First-principles data

slab of Ge(110) whose top-layer atoms are each capped with one H, etch step (*Ge)(*GeH)2GeH + NF2(g) → (*Ge)(*GeH)2Ge• + NHF2(g) (NF2• taking H), 1.36 nm² cell / RPBE//r2SCAN+rVV10 (remark: r2SCAN+rVV10 missed its lab check on barriers; semilocal DFT tends to lower or remove radicals' barriers) / activation energy from the adsorbed state: 0.21 eV / transition-state energy minus the sum of the isolated reactant energies: 0.28 eV / reverse barrier height measured from the adsorbed product state: 0.51 eV / overall Ea (max. rise from any state to a later one, incl. desorption): 0.28 eV
hydroxylated monoclinic HfO2(-111), with 2.3 terminal OH and 2.3 bridging OH per nm², reaction O-AlMeCl* + H2O → O-AlCl(OH)* + CH4 (co-reactant's ligand exchange; following O-H* + AlMe2Cl → O-AlMeCl* + CH4; the grafted Al is bonded to one O and one OH of the surface), 1.31 nm² cell / ωB97M-V//r2SCAN+rVV10 (remark: r2SCAN+rVV10 missed its lab check on barriers; a higher saddle may lie on the way; a lower path may exist; the barrier may be largely the molecule's release from another site) / activation energy from the adsorbed state: 1.97 eV / ΔE‡ measured from the infinitely separated reactants: 0.54 eV / activation energy of the reverse reaction starting from the adsorbed products: 2.24 eV
clean Si(001)-2×1, reaction SiH2Br2(g) → SiH2Br* + Br* (dissociative adsorption; the two halves go to the two atoms of one dimer) at whichever two nearby dimer atoms give the lowest path (bare Si and bare Si), 2.36 nm² cell / rev-vdW-DF2//r2SCAN+rVV10 (remark: r2SCAN+rVV10 missed its lab check on barriers) / activation energy from the adsorbed state: 0.13 eV / overall kinetic barrier (largest cumulative energy climb between any state and a later one): 0.13 eV
AlN(101̄0) surface with every top-layer Al capped by one OH and every top-layer N capped by one H, reaction O-H* + Ti(NMe2)4 → O-Ti(NMe2)3* + HNMe2 (first ligand exchange), 0.93 nm² cell / r2SCAN+rVV10 (remark: this method missed its lab check on barriers; a lower path may exist) / activation energy from the adsorbed state: 0.13 eV / ΔE‡ measured from the infinitely separated reactants: -0.93 eV / effective energy barrier including the desorption step (largest climb from any state to any later state): 0.13 eV
α-cristobalite SiO₂(101) terminated by 4.9 non-geminal single silanol groups per nm², reaction O-Sb(OEt)2* + Se(SiMe3)2 → O-Sb(OEt)(Se(SiMe3))* + SiMe3(OEt) (ligand swap with a co-reactant; following O-H* + Sb(OEt)3 → O-Sb(OEt)2* + EtOH; the grafted Sb is bonded to one O of the surface), 1.63 nm² cell / HSE06-D3(BJ)//r2SCAN+rVV10 (remark: not checked against measurements) / activation energy from the adsorbed state: 1.13 eV / ΔE‡ measured from the infinitely separated reactants: 0.16 eV / activation energy of the reverse reaction starting from the adsorbed products: 0.78 eV
diamond(110):H, reaction H(g) + H* → H2(g) (abstraction by a radical) at a surface C atom, 1.07 nm² cell / r2SCAN+rVV10 (remark: this method missed its lab check on barriers) / activation energy from the adsorbed state: 0.03 eV / ΔE‡ measured from the infinitely separated reactants: -0.09 eV / activation energy of the reverse reaction starting from the adsorbed products: 0.47 eV / effective energy barrier including the desorption step (largest climb from any state to any later state): 0.09 eV
hydroxylated MgO(111), with 13.1 bridging OH per nm², reaction O-H* + TiCl4 → O-TiCl3* + HCl (first ligand exchange), 0.91 nm² cell / rev-vdW-DF2//r2SCAN+rVV10 (remark: r2SCAN+rVV10 missed its lab check on barriers; a lower path may exist; the path was followed in a higher electronic state; the saddle may be that of another motion) / ΔE‡ (from an intermediate): 0.26 eV / ΔE‡ measured from the infinitely separated reactants: -0.29 eV / activation energy of the reverse reaction starting from the adsorbed products: 1.61 eV / effective energy barrier including the desorption step (largest climb from any state to any later state): 0.43 eV
uncovered GaN (101̄0) crystal face, etch step (*N)2(*NH)GaBr → the surface without it + GaBr(g) (GaBr leaving; once the site has reacted with 1 HBr), 0.99 nm² cell / rev-vdW-DF2//r2SCAN+rVV10 (remark: not checked against measurements; a higher saddle may lie on the way; a spin crossing wasn't calculated; it's only for a move to another site; the saddle covers only part of the step; the saddle may be that of another motion) / reaction barrier height: 3.26 eV / reverse barrier height measured from the adsorbed product state: 0.10 eV / overall Ea (max. rise from any state to a later one, incl. desorption): 5.95 eV
ScF3(100) at its fivefold site, ligand transfer F* + TiCl4 → Cl* + TiFCl3, which hands Cl to a top Sc atom (originally bonded to 5 F; already with 2 Cl in place of as many F), 1.62 nm² cell / HSE06-D3(BJ)//r2SCAN+rVV10 (remark: r2SCAN+rVV10 missed its lab check on barriers; a higher saddle may lie on the way; a lower path may exist; other bonds change too; the saddle covers only part of the step) / activation energy from the adsorbed state: 0.30 eV / relative energy of the transition state, with the separated reactants as zero: -0.95 eV / Ea,rev (from the adsorbed products): 0.00 eV / overall activation barrier including product desorption (maximum energy increase from any state to a subsequent one): 0.94 eV
Si-rich a-SiN:H with 13 at.% H (Si₅₂N₅₆H₁₆ model), reaction Si-H + NH3 → Si-NH2 + H2 of one molecule with one Si-H bond, at one 1.48 Å bond picked as typical, with the attacked Si bonded to H at 1.48, N at 1.75, N at 1.77 and Si at 2.41 Å, and the leaving H to 1 Si / r2SCAN on r2SCAN+rVV10 geometries (remark: barely checked against measurements; the glass is a bond-switching model; other bonds change too; probably about 0.2 eV too low, to judge by coupled cluster on molecules; includes the molecule's move from another atom, where it may react more easily) / activation energy Ea from the lowest-energy pre-reaction state at the bond: 2.06 eV
bare GaP(110), etch step HBr(g) → Br (on 1 Ga) + H (on 1 P) (HBr splitting its H-Br bond, starting over Ga and P), 1.25 nm² cell / r2SCAN+rVV10 (remark: not checked against measurements; no saddle was found; the barrier from the intact adsorbed state is unknown) / forward activation energy, relative to the initial state (IS): 0.00 eV
a-Ta₂O₅ with 4.7 OH/nm², reaction O-H* + O-Zr(C5H5)(NMe2)2* → (O)2Zr(C5H5)(NMe2)* + HNMe2 (later ligand exchange; following O-H* + ZrCp(NMe2)3 → O-Zr(C5H5)(NMe2)2* + HNMe2; the grafted Zr is bonded to one O of the surface; one surface proton has also moved), 1.27 nm² cell / rev-vdW-DF2//r2SCAN+rVV10 (remark: r2SCAN+rVV10 missed its lab check on barriers; a higher saddle may lie on the way; one patch of a glass that a learned potential made; the forward barrier counts from a state in which a bond has already changed; the saddle covers only a later part of the step; the saddle may be that of another motion; the starting surface has a lower form) / activation energy relative to the initial point of the path: 0.20 eV / effective energy barrier including the desorption step (largest climb from any state to any later state): 0.77 eV
fluorinated rutile GeO2(110), with 5.6 terminal F and 5.6 bridging F per nm², etch step *GeF2 + *O + HF(g) + HF(g) → *GeF2-F + *O-H + HF(g) (HF splitting its H-F bond over GeF2 and O, with a second HF as the proton's relay), at a site with one Ge that starts bonded to O at 1.84, O at 1.84, O at 1.86, O at 1.86, F at 1.92 and F at 1.92 Å, 1.07 nm² cell / rev-vdW-DF2//r2SCAN+rVV10 (remark: not checked against measurements; sensitive to the slab's thickness) / activation energy from the adsorbed state: 1.93 eV / transition-state energy minus the sum of the isolated reactant energies: 1.29 eV
otherwise adsorbate-free InP(110) surface, reaction AsH2C(CH3)3(g) + Cl* → AsHC(CH3)3* + HCl(g) (exchange with a surface group; the molecule's H atom bonds to the surface group's Cl atom, and the rest of the molecule stays on the surface) at a surface In atom, a neighbouring P bears H, 1.47 nm² cell / r2SCAN+rVV10 (remark: not checked against measurements; no saddle was found) / activation energy from the adsorbed state: 1.75 eV
β-Si3N4(0001) with 6.0 OH and 6.0 NH per nm², etch step (*N)Si(OH)3 + H2O(g) → *NH + Si(OH)4(g) (H2O breaking the last Si-N back bond; once the site has reacted with 2 H2O), 1.50 nm² cell / RPBE//r2SCAN+rVV10 (remark: r2SCAN+rVV10 missed its lab check on barriers; the reference surface relaxed to a lower form; the surface is metastable, as it has a lower form) / activation energy from the adsorbed state: 1.89 eV / transition-state energy minus the sum of the isolated reactant energies: 1.70 eV / reverse barrier height measured from the adsorbed product state: 2.51 eV
CaF₂(111) slab, ligand transfer F* + Sn(acac)2 → acac* + SnF(acac), which hands acac to a top Ca atom (originally bonded to 7 F), 1.52 nm² cell / HSE06-D3(BJ)//r2SCAN+rVV10 (remark: r2SCAN+rVV10 missed its lab check on barriers; a higher saddle may lie on the way; a lower path may exist) / activation energy from the adsorbed state: 0.74 eV / relative energy of the transition state, with the separated reactants as zero: -0.51 eV / Ea,rev (from the adsorbed products): 0.81 eV / overall activation barrier including product desorption (maximum energy increase from any state to a subsequent one): 1.41 eV
fluorinated α-Al2O3(0001), with 15.3 F per nm², ligand transfer F* + SnCl4 → Cl* + SnFCl3, which hands Cl to a top Al atom (originally bonded to 3 O and 3 F), 1.37 nm² cell / HSE06-D3(BJ)//r2SCAN+rVV10 (remark: r2SCAN+rVV10 missed its lab check on barriers; a lower path may exist; a surface atom is also pulled from its site) / activation energy from the adsorbed state: 2.80 eV / relative energy of the transition state, with the separated reactants as zero: 2.29 eV / backward barrier from an intermediate: 0.22 eV
clean Al(111), reaction W(CO)6 → W(CO)5* + CO* (dissociative adsorption), 1.10 nm² cell / RPBE//r2SCAN+rVV10 (remark: r2SCAN+rVV10 missed its lab check on barriers) / activation energy from the adsorbed state: 1.34 eV / ΔE‡ measured from the infinitely separated reactants: 1.53 eV / reverse activation energy: 0.10 eV / overall kinetic barrier (largest cumulative energy climb between any state and a later one): 1.53 eV
amorphous Zr2Al2O7, reaction Zr-O + H2 → Zr-H + H-O of one molecule with one Zr-O bond, at one 2 Å bond picked for a low product, with the attacked Zr bonded to 6 O, and the leaving O to 3 Zr at angles of 103° and 126° to the bond / PBE0-D3(BJ) on r2SCAN+rVV10 geometries (remark: barely checked against measurements; a learned potential made the glass; other bonds change too; probably about 0.2 eV too low, to judge by coupled cluster on molecules; the search is unsure in glasses with a metal; includes the molecule's move from another atom, where it may react more easily; the attacked bond doesn't fully break) / activation energy Ea from the lowest-energy pre-reaction state at the bond: 0.63 eV
otherwise clean GaAs(001)-β2(2×4), reaction AsH2C(CH3)3(g) + CH3* → AsHC(CH3)3* + CH4(g) (exchange with a surface group; the molecule's H atom bonds to the surface group's C atom, and the rest of the molecule stays on the surface) at a surface Ga atom at the trench's edge, a neighbouring As bears H, 2.55 nm² cell / r2SCAN+rVV10 (remark: not checked against measurements) / activation energy from the adsorbed state: 1.53 eV / ΔE‡ measured from the infinitely separated reactants: 0.46 eV / activation energy of the reverse reaction starting from the adsorbed products: 1.10 eV
hydroxylated rutile SnO2(110), with 4.7 terminal OH and 4.7 bridging OH per nm², reaction O-H* + InCp → O-In* + CpH (first ligand exchange), 1.29 nm² cell / rev-vdW-DF2//r2SCAN+rVV10 (remark: r2SCAN+rVV10 missed its lab check on barriers; a higher saddle may lie on the way; sensitive to the slab's thickness; the path was followed in a higher electronic state) / activation energy from the adsorbed state: 1.23 eV / ΔE‡ measured from the infinitely separated reactants: -0.32 eV / activation energy of the reverse reaction starting from the adsorbed products: 0.47 eV
monolayer h-BN, reaction ZnEt2 → ZnEt* + Et* (dissociative adsorption), 1.35 nm² cell / r2SCAN+rVV10 (remark: this method missed its lab check on barriers) / activation energy from the adsorbed state: 1.40 eV / energy of the activated complex with the isolated reactants taken as zero: 0.91 eV / reverse activation energy: 0.10 eV / overall kinetic barrier (largest E_later − E_earlier over all pairs of states): 1.40 eV
InN(0001) surface with spectator H adatoms away from the reaction site, reaction CH3* + H* → CH2* + H2(g) (elimination from an adsorbed fragment; the group's H leaves with the other site's H) at two neighbouring top atoms (In-CH3 and In-H), H on three top atoms in four, 1.30 nm² cell / HSE06-D3(BJ)//r2SCAN+rVV10 (remark: not checked against measurements) / forward activation energy: 2.30 eV / activation energy of the reverse reaction starting from the adsorbed products: 0.73 eV
bare RuO2(110), reaction MeOH → OMe* + H* (dissociative adsorption), 1.18 nm² cell / RPBE//r2SCAN+rVV10 (remark: r2SCAN+rVV10 missed its lab check on barriers; its electronic state is in doubt; r2SCAN+rVV10's magnetism here may be an artefact) / activation energy from the adsorbed state: 0.14 eV / ΔE‡ measured from the infinitely separated reactants: -0.54 eV / reverse activation energy: 0.22 eV